Simulation summary

Compound & Symmetry & Case & Theory & Result \\
\hline
hexagonal Sc4SeS3 & P63/mmc & - & r2SCAN+SOC & electronic density of states near the Fermi level (within about 0.4 eV) 0.455 states/eV per atom \\
tetragonal PtPdSi & P4/nmm & Ga substituting for Si, site fraction 1/8 & r2SCAN & electronic density of states near the Fermi level (within about 0.4 eV) 0.143 states/eV per atom \\
tetragonal Sc2HfIr9 & P4/mmm & Pt substituting for Ir (site 1 of 4), site fraction 1/18 & vdW-DF2 & electronic density of states near the Fermi level (within about 0.4 eV) 0.857 states/eV per atom \\
monoclinic Fe4Co5Ni7 & P2/m & neutral Fe monovacancy (site 4 of 4), supercell size: 32 atoms & HSE06 & electronic density of states near the Fermi level (within about 0.4 eV) 0.278 states/eV per atom; spin polarization near the Fermi level -28.92 %; total spin moment ms of the cell 51.69 μB; maximum atom-resolved spin moment 3.344 μB \\
trigonal TaMoSi2C4 & P3m1 & Ga substituting for Mo, site fraction 1/4 & SOGGA & electronic density of states near the Fermi level (within about 0.4 eV) 0.350 states/eV per atom \\
Ca5SbP2 & I4/mcm & neutral Ca interstitial, 32-atom cell & LDA & electronic density of states near the Fermi level (within about 0.4 eV) 0.274 states/eV per atom \\
monoclinic Sn3Ge7Si6 & Cm & neutral Sn monovacancy (site 2 of 3), supercell size: 32 atoms & optB88-vdW & electronic density of states near the Fermi level (within about 0.4 eV) 0.176 states/eV per atom \\
Sc5CSe4 & I4/m & Br substituting for Se, 1 in 12 & LDA & electronic density of states near the Fermi level (within about 0.4 eV) 0.505 states/eV per atom \\